Formula	Symmetry	System	Method	Result
YEu2(001) surface	I4/mmm	-	r²SCAN+rVV10	surface energy per unit area 0.62 J/m²
Au4Ag5	I4/mmm	dilute-limit In incorporation	r2SCAN meta-GGA	ΔH_sol(In) -0.32 eV; indium solution energy E_sol at saturation 0.13 eV; ΔV per In atom 3.8 Å3; E_bind(In–vac) 0.19 eV
Co5TiSc4	P4/mmm	-	r2SCAN meta-GGA	maximum local magnetic moment 1.25 Bohr magnetons; Js 0.13 T; absolute value of the spin polarization at EF 36 %
MoRb2As2O9	P-1	-	HSE06 hybrid DFT	calculated energy band gap 4.25 eV